DFT results

r²SCAN predicts that CrMoN2 (P-3m1) has a ΔHf of -0.5 eV/atom.